aluminum trifluoride, PKA on the F sublattice, α-AlF$_{3}$, 2 Al neighbours, 176-atom supercell at 0 K, PKA direction [0.86 0.14 -1 0.32], 29° from the closest bond direction, impact parameter 0.9 Å with the Al atom 1.6 Å ahead, single trajectory at E$_{PKA}$ = 29.7 eV
functional: r2SCAN molecular dynamics
potential energy increase ΔU with respect to the ideal lattice after 29.95 fs: 15.06 eV
potential energy increase ΔU with respect to the ideal lattice after 46.52 fs: 18.37 eV
potential energy increase ΔU with respect to the ideal lattice after 69.41 fs: 18.75 eV
potential energy increase ΔU with respect to the ideal lattice after 101.11 fs: 17.33 eV
potential energy increase ΔU with respect to the ideal lattice after 151.93 fs: 16.09 eV
potential energy increase ΔU with respect to the ideal lattice after 226.25 fs: 14.08 eV

tungsten disulphide, PKA on the S sublattice, 2H phase, one run with a 24.8 eV PKA bonded to 3 W atoms, 150-atom cell at 0 K, r2SCAN+rVV10 lattice constants, PKA launched ~3° off [10-10] and 65° from the vector to a bonded neighbour, aimed 1.4 Å wide of the W atom 3.7 Å in front
functional: DFT-r2SCAN
remark: not checked against measurements; may be off, as a trajectory didn't conserve energy well
excess potential energy ΔE$_{pot}$ over the pristine lattice at the trajectory's highest-energy snapshot: 20.14 eV

boron nitride [#216], PKA on the B sublattice, PKA coordinated by 4 N, 184-atom supercell, 0 K, recoil direction [-1 -0.72 0.65], 11° from the direction to a bonded neighbor, impact parameter 0.3 Å with the N atom 1.5 Å ahead, single trajectory, PKA energy 35.7 eV
functional: PBEsol on r2SCAN geometries
remark: not checked against measurements
excess potential energy ΔE$_{pot}$ over the pristine lattice at the trajectory's highest-energy snapshot: 25.70 eV

GaInAs$_{2}$, PKA on the In sublattice, CuAu-ordered ZB, knock-on atom with 4 As neighbours, 144-atom box at 0 K, near-[001] recoil (≈3° off), 50° off the nearest bond, undeflected path passing 2.0 Å from the As atom 1.7 Å ahead, single 18.8 eV recoil run
functional: r2SCAN molecular dynamics
potential energy increase ΔU with respect to the ideal lattice after 74.12 fs: 8.61 eV
potential energy increase ΔU with respect to the ideal lattice after 112.09 fs: 11.42 eV
potential energy increase ΔU with respect to the ideal lattice after 166.35 fs: 13.24 eV
potential energy increase ΔU with respect to the ideal lattice after 254.4 fs: 12.70 eV
potential energy increase ΔU with respect to the ideal lattice after 375.89 fs: 13.38 eV
potential energy increase ΔU with respect to the ideal lattice after 563.39 fs: 11.77 eV

antimony tritelluride, PKA on the Sb sublattice, tetradymite structure, primary knock-on atom coordinated by 6 Te, 140-atom simulation cell at 0 K with the r2SCAN+rVV10 lattice, Miller-Bravais recoil direction [-0.84 1 -0.16 -0.28], 14° from the nearest bond direction, straight-line path passing 0.8 Å from the Te atom 3.1 Å ahead, single 10.9 eV recoil event
functional: HSE06 on r2SCAN geometries
remark: not checked against measurements
excess potential energy ΔE$_{pot}$ over the pristine lattice at the trajectory's highest-energy snapshot: 6.71 eV

indium gallium zinc oxide, PKA on the O sublattice, layered Ga/Zn-ordered phase, axes b < a < c, first shell 3 In and 1 Zn, N = 182, 0 K, initial velocity ~3° off [-100], 30° from the nearest neighbour bond, In atom 1.9 Å along the track at 1.1 Å impact parameter, one trajectory, recoil energy 17.2 eV
functional: r2SCAN molecular dynamics
remark: may be off, as a trajectory didn't conserve energy well; may depend on the k-points and the cell's size
potential energy increase ΔU with respect to the ideal lattice after 3.12 fs: 1.60 eV
potential energy increase ΔU with respect to the ideal lattice after 3.91 fs: 2.69 eV
potential energy increase ΔU with respect to the ideal lattice after 5.5 fs: 5.77 eV
potential energy increase ΔU with respect to the ideal lattice after 9.03 fs: 8.90 eV
potential energy increase ΔU with respect to the ideal lattice after 12.33 fs: 5.82 eV
potential energy increase ΔU with respect to the ideal lattice after 18.9 fs: 8.18 eV

aluminium antimonide [#216], PKA on the Sb sublattice, 24.8 eV PKA bonded to 4 Al, 144-atom supercell, 0 K, recoil along [-0.08 -1 -0.75], 33° from the direction to a bonded neighbor, impact parameter 0.7 Å relative to the Sb atom 4.3 Å ahead, single trajectory
functional: PBEsol on r2SCAN geometries
remark: not checked against measurements
excess potential energy ΔE$_{pot}$ over the pristine lattice at the trajectory's highest-energy snapshot: 16.14 eV

gallium(III) phosphide [#216], PKA on the P sublattice, PKA coordinated by 4 Ga, 144-atom supercell, 0 K, recoil direction [-0.2 -1 -0.57], 29° from the direction to a bonded neighbor, impact parameter 1.1 Å with the Ga atom 2.1 Å ahead, single trajectory, PKA energy 20.6 eV
functional: DFT-r2SCAN
remark: not checked against measurements; may be off, as a trajectory didn't conserve energy well
excess potential energy ΔE$_{pot}$ over the pristine lattice at the trajectory's highest-energy snapshot: 17.17 eV

gallium(III) antimonide [#216], PKA on the Ga sublattice, one simulation of a primary knock-on atom with 4 bonds to antimony, 0 K cell of 144 atoms, launched with 14.3 eV roughly 3° off [111] and 3° from head-on toward a bonded neighbor, launch line passing 0.1 Å from the antimony atom 2.6 Å ahead
functional: r2SCAN molecular dynamics
remark: the pseudopotentials are a few % off in the closest collision
potential energy increase ΔU with respect to the ideal lattice after 58.69 fs: 3.33 eV
potential energy increase ΔU with respect to the ideal lattice after 86.17 fs: 7.35 eV
potential energy increase ΔU with respect to the ideal lattice after 134.44 fs: 9.75 eV
potential energy increase ΔU with respect to the ideal lattice after 193.45 fs: 11.31 eV
potential energy increase ΔU with respect to the ideal lattice after 290.95 fs: 10.66 eV
potential energy increase ΔU with respect to the ideal lattice after 434.54 fs: 4.61 eV

aluminium arsenide [#216], PKA on the Al sublattice, PKA coordinated by 4 As, 144-atom supercell, 0 K, recoil direction [-1 0.15 0.55], 46° from the direction to a bonded neighbor, impact parameter 1.1 Å with the As atom 4.6 Å ahead, single trajectory, PKA energy 29.7 eV
functional: DFT-r2SCAN
remark: not checked against measurements
excess potential energy ΔE$_{pot}$ over the pristine lattice at the trajectory's highest-energy snapshot: 22.44 eV

indium(III) phosphide [#216], PKA on the In sublattice, PKA coordinated by 4 P, 144-atom supercell, 0 K, recoil direction [-1 -0.72 0.65], 11° from the direction to a bonded neighbor, impact parameter 0.5 Å with the P atom 2.5 Å ahead, single trajectory, PKA energy 17.2 eV
functional: RPBE on r2SCAN geometries
remark: not checked against measurements
excess potential energy ΔE$_{pot}$ over the pristine lattice at the trajectory's highest-energy snapshot: 12.71 eV